| crystal | space group | method | result |
|---|---|---|---|
| Al6 As4 P1 Sb1 | #25 | PET-OMAD-S (machine-learned potential) | polycrystalline shear modulus in the Voigt-Reuss-Hill approximation 34.83 GPa; Young's modulus (Voigt–Reuss–Hill average) 88.90 GPa; isotropic Poisson ratio (VRH) 0.276; empirically estimated Vickers hardness 5.259 GPa; polycrystalline longitudinal sound velocity 5.569 km s⁻¹; S-wave velocity of the polycrystalline material 3.096 km s⁻¹ |
| Sn2Si3Ge3 | Pm | HSE06 hybrid DFT | polycrystalline shear modulus in the Voigt-Reuss-Hill approximation 49.18 GPa; Young's modulus (Voigt–Reuss–Hill average) 119.5 GPa; Γ-point frequency of the computational cell's topmost phonon branch 389.0 1/cm; mixing energy relative to SnGe3 and SnSi3 in the R3m structure 19.21 meV per atom; isotropic Poisson ratio (VRH) 0.215; empirically estimated Vickers hardness 7.426 GPa |
| ZrTi2RuN4 | R3m | PET-OMAD-S (machine-learned potential) | polycrystalline shear modulus in the Voigt-Reuss-Hill approximation 141.3 GPa; Young's modulus (Voigt–Reuss–Hill average) 358.9 GPa; elastic stiffness coefficient c11 482.2 GPa; elastic stiffness coefficient c12 163.3 GPa; elastic stiffness coefficient c13 192.6 GPa; elastic stiffness coefficient c33 315.8 GPa |
| As1 Ga4 P2 Sb1 | #115 | PET-OMat-S (machine-learned potential) | polycrystalline shear modulus in the Voigt-Reuss-Hill approximation 37.47 GPa; Young's modulus (Voigt–Reuss–Hill average) 93.30 GPa; elastic stiffness coefficient c11 118.1 GPa; elastic stiffness coefficient c12 22.09 GPa; elastic stiffness coefficient c13 43.49 GPa; elastic stiffness coefficient c33 94.55 GPa |
| Ba3CaIr2Ag2N2 | Fmmm | MACE-MPA-0 (machine-learned potential) | polycrystalline shear modulus in the Voigt-Reuss-Hill approximation 22.39 GPa; Young's modulus (Voigt–Reuss–Hill average) 57.66 GPa; Γ-point frequency of the computational cell's topmost phonon branch 560.7 1/cm; mixing energy relative to Ba2IrAgN and Ca2IrAgN in the P4/mmm structure 33.78 meV per atom; isotropic Poisson ratio (VRH) 0.287; polycrystalline longitudinal sound velocity 3.244 km s⁻¹ |
| Ga4 In1 P3 Sb2 | #160 | DFT (PBEsol) | polycrystalline shear modulus in the Voigt-Reuss-Hill approximation 35.57 GPa; Young's modulus (Voigt–Reuss–Hill average) 90.00 GPa; elastic stiffness coefficient c11 114.2 GPa; elastic stiffness coefficient c12 41.27 GPa; elastic stiffness coefficient c13 33.24 GPa; elastic stiffness coefficient c33 131.3 GPa |
| cristobalite-type BPO4 | I-4 | r2SCAN meta-GGA | polycrystalline shear modulus in the Voigt-Reuss-Hill approximation 65.65 GPa; Young's modulus (Voigt–Reuss–Hill average) 146.7 GPa; elastic stiffness coefficient c11 159.0 GPa; elastic stiffness coefficient c12 -39.78 GPa; elastic stiffness coefficient c13 50.38 GPa |
| Cr1 Nb1 Ru1 Ta1 | #99 | MACE-MPA-0 (machine-learned potential) | polycrystalline shear modulus in the Voigt-Reuss-Hill approximation 92.97 GPa; Young's modulus (Voigt–Reuss–Hill average) 248.1 GPa; elastic stiffness coefficient c11 426.1 GPa; elastic stiffness coefficient c12 160.2 GPa; elastic stiffness coefficient c13 164.0 GPa; elastic stiffness coefficient c33 420.5 GPa |
| Ca1 Cu1 Ge2 Mn1 | #119 | PET-OMat-S (machine-learned potential) | polycrystalline shear modulus in the Voigt-Reuss-Hill approximation 40.70 GPa; Young's modulus (Voigt–Reuss–Hill average) 102.3 GPa; elastic stiffness coefficient c11 122.6 GPa; elastic stiffness coefficient c12 29.13 GPa; elastic stiffness coefficient c13 50.93 GPa; elastic stiffness coefficient c33 127.8 GPa |
| Ruddlesden–Popper Cs3Cd2Cl7 | - | DFT (PBEsol) | polycrystalline shear modulus in the Voigt-Reuss-Hill approximation 9.96 GPa; Young's modulus (Voigt–Reuss–Hill average) 26.32 GPa; elastic stiffness coefficient c11 47.63 GPa; elastic stiffness coefficient c12 12.70 GPa; elastic stiffness coefficient c13 14.51 GPa |
| ZrPbO4 | Cmmm | SevenNet-l3i5 (machine-learned potential) | polycrystalline shear modulus in the Voigt-Reuss-Hill approximation 60.69 GPa; Young's modulus (Voigt–Reuss–Hill average) 160.8 GPa; isotropic Poisson ratio (VRH) 0.325; polycrystalline longitudinal sound velocity 5.709 km s⁻¹; S-wave velocity of the polycrystalline material 2.908 km s⁻¹; θD from the mean sound velocity 402.8 K |
| B1 Cu2 Rh4 Sc2 | #139 | SevenNet-0 (machine-learned potential) | polycrystalline shear modulus in the Voigt-Reuss-Hill approximation 31.10 GPa; Young's modulus (Voigt–Reuss–Hill average) 87.46 GPa; elastic stiffness coefficient c11 201.5 GPa; elastic stiffness coefficient c12 107.6 GPa; elastic stiffness coefficient c13 148.9 GPa; elastic stiffness coefficient c33 199.7 GPa |
| Ga2 Se5 | #87 | DFT (PBEsol) | polycrystalline shear modulus in the Voigt-Reuss-Hill approximation 23.38 GPa; Young's modulus (Voigt–Reuss–Hill average) 53.64 GPa; elastic stiffness coefficient c11 56.86 GPa; elastic stiffness coefficient c12 -6.46 GPa; elastic stiffness coefficient c13 12.85 GPa; elastic stiffness coefficient c33 92.04 GPa |
| Ga2SbS4 | I4/m | HSE06 hybrid DFT | polycrystalline shear modulus in the Voigt-Reuss-Hill approximation 11.89 GPa; Young's modulus (Voigt–Reuss–Hill average) 28.74 GPa; elastic stiffness coefficient c11 41.65 GPa; elastic stiffness coefficient c12 -11.18 GPa; elastic stiffness coefficient c13 3.89 GPa; elastic stiffness coefficient c33 94.30 GPa |
| Ag1 Cu2 Se4 V1 | #111 | PET-MAD-S 1.6 (machine-learned potential) | polycrystalline shear modulus in the Voigt-Reuss-Hill approximation 12.65 GPa; Young's modulus (Voigt–Reuss–Hill average) 33.25 GPa; elastic stiffness coefficient c11 65.15 GPa; elastic stiffness coefficient c12 15.39 GPa; elastic stiffness coefficient c13 12.81 GPa; elastic stiffness coefficient c33 56.47 GPa |
| B11 TiAu | P4/nmm | PET-OMAD-S (machine-learned potential) | polycrystalline shear modulus in the Voigt-Reuss-Hill approximation 68.93 GPa; Young's modulus (Voigt–Reuss–Hill average) 179.2 GPa; isotropic Poisson ratio (VRH) 0.300; polycrystalline longitudinal sound velocity 4.413 km s⁻¹; S-wave velocity of the polycrystalline material 2.358 km s⁻¹; θD from the mean sound velocity 308.6 K |